Task: estimate the r2SCAN+rVV10 result for the etch step (*Si)2(*SiCl)Si• + PF5(g) → (*Si)2(*SiCl)SiF + PF4(g) (the dangling bond taking F from PF5) on Cl-terminated Si(100)-(2×1) (one Cl per dimer atom) (1.18 nm² surface cell) (remark: this method missed its lab check on barriers; semilocal DFT tends to lower or remove radicals' barriers).
Answer: reaction barrier measured from the adsorbed initial state 0.86 eV, ΔE_TS vs. isolated reactants 0.63 eV, reverse barrier from the adsorbed products 1.08 eV and maximum energy increase from any state to any later state along the reaction path, counting desorption 0.86 eV

Q: What does rev-vdW-DF2 on r2SCAN+rVV10 geometries give for the reaction Si-H + HCl → Si-Cl + H2 of one molecule with one Si-H bond in amorphous hydrogenated silicon with 10 at.% hydrogen content (simulated as H12Si108) (representative 1.49 Å Si–H bond, attacked Si with 2 H + 2 Si neighbours, leaving H with 1 Si) (remark: barely checked against measurements; a learned potential made the glass; probably about 0.2 eV too low, to judge by coupled cluster on molecules)?
A: The barrier to reaction from the molecule's energetically most favourable state beside the bond is -0.01 eV.

Task: estimate the r2SCAN+rVV10 result for the reaction Si2Cl6 → SiCl3* + SiCl3* (dissociative adsorption; SiCl3 = trichlorosilyl) on bare RuO2(110) surface (1.18 nm² surface cell) (remark: this method missed its lab check on barriers; no saddle was found; r2SCAN+rVV10's magnetism here may be an artefact; the barrier from the intact adsorbed state is unknown).
Answer: activation barrier from the start of the path 0.00 eV

Task: estimate the rev-vdW-DF2//r2SCAN+rVV10 result for the reaction H* + H* → H2(g) (recombinative desorption) at two bonded surface atoms (Ga-H and As-H) on otherwise clean GaAs(110), strained by −1.5% in its plane (1.31 nm² cell) (remark: r2SCAN+rVV10 missed its lab check on barriers; a higher saddle may lie on the way).
Answer: reaction barrier 1.25 eV and reverse barrier from the adsorbed products 1.32 eV

Task: estimate the HSE06-D3(BJ)//r2SCAN+rVV10 result for the reaction O-H* + O-NbCl4* → (O)2NbCl3* + HCl (later ligand exchange; following O-H* + NbCl5 → O-NbCl4* + HCl; the grafted Nb is bonded to one O and one OH of the surface) on amorphous SiO2 with 4.1 OH per nm² (1.45 nm² cell) (remark: r2SCAN+rVV10 missed its lab check on barriers; a higher saddle may lie on the way; one patch of a glass that a learned potential made).
Answer: reaction barrier 0.58 eV, reverse barrier from the adsorbed products 0.17 eV and energetic span δE, max(E_j − E_i) with state j after state i, desorption included 0.77 eV

Task: estimate the rev-vdW-DF2//r2SCAN+rVV10 result for the etch step SF6(g) → 2 F (each on 1 Ti) + SF4 (on 1 Ti), where the SF4 is held only through its F, with no bond from its S to the surface (SF6 breaking its S-F bond) on bare TiC(100) surface (1.21 nm² surface cell) (remark: not checked against measurements; a lower path may exist).
Answer: reaction barrier with respect to the adsorbed reactant 0.06 eV, ΔE_TS (relative to the separated reactants) -0.16 eV, transition-state energy relative to the final state, E_TS − E_FS 2.87 eV and highest overall barrier between any state and a later state on the energy profile 0.06 eV

Task: estimate the rev-vdW-DF2//r2SCAN+rVV10 result for the reaction O-H* + Cu(acac)2 → O-Cu(acac)* + Hacac (first ligand exchange) on hydroxylated HfO2 (monoclinic) (-111), 2.3 terminal + 2.3 bridging OH/nm^2 (1.31 nm² surface cell) (remark: r2SCAN+rVV10 missed its lab check on barriers; a higher saddle may lie on the way; a lower path may exist; crowded by its periodic images).
Answer: activation energy with respect to the adsorbed reactant 1.19 eV, energy of the transition state above the separated reactants -0.67 eV and reverse barrier from the adsorbed products 0.20 eV

Q: What does HSE06-D3(BJ)//r2SCAN+rVV10 give for the etch step (*Ge)GeH2F + HCl(g) → *GeH + GeH2ClF(g) (HCl breaking the last Ge-Ge back bond) on Ge(111):H (1 H per top Ge) (1.25 nm² surface cell) (remark: r2SCAN+rVV10 missed its lab check on barriers)?
A: The reaction barrier measured from the adsorbed initial state is 1.53 eV, the ΔE_TS vs. isolated reactants is 1.18 eV and the reverse barrier from the adsorbed products is 1.46 eV.

Q: What does ωB97M-V//r2SCAN+rVV10 give for the ligand transfer F* + AlCl(CH3)2 → CH3* + AlFCl(CH3), which hands CH3 to a top Al atom (originally bonded to 3 O and 3 F; already with 1 CH3 in place of as many F) on F-terminated α-Al2O3(0001) (15.3 F/nm²) (1.37 nm² surface cell) (remark: r2SCAN+rVV10 missed its lab check on barriers; a lower path may exist; a surface atom is also pulled from its site; other bonds change too)?
A: The reaction barrier with respect to the adsorbed reactant is 1.71 eV, the ΔE_TS (relative to the separated reactants) is 1.22 eV and the reverse barrier from the adsorbed products is 0.85 eV.

Task: estimate the rev-vdW-DF2//r2SCAN+rVV10 result for the etch step SF6(g) → F (on 2 Ta) + 4 F (each on 3 Ta) + SF (on 4 Ta) (SF6 breaking its S-F bond) on clean (110) surface of tantalum (1.23 nm² surface cell) (remark: not checked against measurements).
Answer: reaction barrier with respect to the adsorbed reactant 0.02 eV, ΔE_TS (relative to the separated reactants) -0.16 eV, transition-state energy relative to the final state, E_TS − E_FS 15.06 eV and highest overall barrier between any state and a later state on the energy profile 0.02 eV

Q: What does ωB97M-V//r2SCAN+rVV10 give for the reaction O-H* + ZrCl4 → O-ZrCl3* + HCl (first ligand exchange) on hydroxylated anatase TiO2(001) surface with a terminal OH density of 4.7 nm⁻² (1.28 nm² surface cell) (remark: r2SCAN+rVV10 missed its lab check on barriers)?
A: The activation energy with respect to the adsorbed reactant is 1.02 eV, the energy of the transition state above the separated reactants is -0.57 eV and the energetic span δE, max(E_j − E_i) with state j after state i, desorption included is 1.21 eV.

Q: What does r2SCAN+rVV10 give for the etch step (*Ge)2(*SiCl)GeCl → the surface without it + GeCl2(g) (GeCl2 leaving, with its neighbour's Cl; once the site has reacted with 1 Cl2) on clean Si0.5Ge0.5(100)-p(2×2) with buckled dimers (1.22 nm² surface cell) (remark: this method missed its lab check on barriers; for the first to leave a perfect terrace; one random arrangement of the alloy; the products lie above the transition state; the saddle covers only part of the step; the saddle may be that of another motion)?
A: The activation barrier is 2.78 eV and the maximum energy increase from any state to any later state along the reaction path, counting desorption is 4.72 eV.